r²SCAN predicts that V_C (q = 0) in MAX-phase Hf₂AlC (C-rich chemical potentials) has a ΔEf of 3.58 eV.
r²SCAN predicts that V_O (q = 0) in LiTa₃O₈ (C2/c) (Wyckoff site 8f, x = 0.15, y = 0.05, z = 0.06, O-rich chemical potential) has a ΔEf of 6.11 eV.
r²SCAN predicts that V_In (q = 0) in La₃RhIn₅ (P6̄2m) (Wyckoff position 2d (1/3, 2/3, 0.5), In-rich conditions) has a ΔEf of 1.53 eV.
r²SCAN+rVV10 predicts that V_Sb (q = 0) in Ga₂AlSb₃ (I4̄m2) (2c position, (x, y, z) = (0, 0.5, 0.25), antimony-rich environment) (remark: ends as Ga on Sb's site beside a vacancy of Ga) has a ΔEf of 3.13 eV.
r²SCAN gives a neutral Pd vacancy in NdMg2Pd9 (P4/mmm) (site 1c at 0.5 0.5 0, Pd-rich) a ΔEf of 1.02 eV.
r²SCAN predicts that V_Ge (q = 0) in SrNiGe (Pnma) (Ge-rich chemical potentials) has a ΔEf of 2.77 eV.
r²SCAN predicts that V_Mn (q = 0) in CaMn₂As₂ (P3̄m1) (Mn-rich chemical potentials) has a ΔEf of 1.42 eV.
r²SCAN predicts that V_Bi (q = 0) in BiPtSe (P2₁3) (Bi-rich chemical potentials) has a ΔEf of 2.03 eV.
r²SCAN predicts that V_O (q = 0) in alpha-Gd₂Mo₃O₁₂ (Wyckoff site 8f, x = 0.11, y = 0.21, z = 0.41, O-rich chemical potential) has a ΔEf of 4.27 eV.
r²SCAN+rVV10 predicts that V_Cl (q = 0) in Hg₃Te₂Cl₂ (I2₁3) (Cl-rich chemical potentials) has a ΔEf of 2.53 eV.
r²SCAN gives V_In (q = 0) in RuIn₃ (P4₂/mnm) (4c position, (x, y, z) = (0, 0.5, 0), indium-rich environment) a ΔEf of 2.51 eV.
r²SCAN+U predicts that V_P (q = 0) in sarcopside-type Ni₃(PO₄)₂ (P-rich chemical potentials) has a ΔEf of 12.00 eV.
r²SCAN gives V_O (q = 0) in andalusite (Al₂SiO₅) (Wyckoff position 4g (0.1, 0.6, 0), O-rich limit) a ΔEf of 6.14 eV.
r²SCAN predicts that V_Se (q = 0) in CuNiCr₄Se₈ (F4̄3m) (16e site (0.87, 0.87, 0.87), under Se-rich conditions) has a ΔEf of 2.26 eV.
r²SCAN predicts that V_Sr (q = 0) in Sr₃(BO₃)₂ (R3̄c) (Sr-rich chemical potentials) has a ΔEf of 9.55 eV.
r²SCAN gives V_Al (q = 0) in Ni₃Al₄ (Ia3̄d) (Wyckoff site 48f, x = 0.01, y = 0, z = 0.25, Al-rich chemical potential) a ΔEf of 2.62 eV.
r²SCAN predicts that V_Ru (q = 0) in YRuSi (Pnma) (Ru-rich chemical potentials) has a ΔEf of 1.47 eV.
r²SCAN predicts that V_Fe (q = 0) in Fe₄CoGa₂ (R3̄m) (6c position, (x, y, z) = (0, 0, 0.43), iron-rich environment) has a ΔEf of 0.77 eV.
r²SCAN+rVV10 predicts that V_Se (q = 0) in ordered Hg₀.₂₅Zn₀.₇₅Se (Pmn2₁) (Wyck. 4b, frac. coords. 0.24 0.66 0.36, Se-rich environment) has a ΔEf of 2.39 eV.
r²SCAN predicts that V_Te (q = 0) in ZrGeTe (P4/nmm) (Te-rich chemical potentials) has a ΔEf of 3.23 eV.
r²SCAN predicts that V_C (q = 0) in CaCTeO₅ (Pbca) (C-rich chemical potentials) has a ΔEf of 6.52 eV.
r²SCAN gives a neutral Fe vacancy in hexagonal FeGe (P6/mmm) (Fe-rich) a ΔEf of 0.83 eV.
r²SCAN predicts that V_Fe (q = 0) in W₂Fe₅SiB₂ (P4/mbm) (2c position, (x, y, z) = (0, 0.5, 0.5), iron-rich environment) has a ΔEf of 1.11 eV.
r²SCAN+rVV10 predicts that V_Bi (q = 0) in Ba₃BiP (Pnma) (Bi-rich chemical potentials) has a ΔEf of 3.24 eV.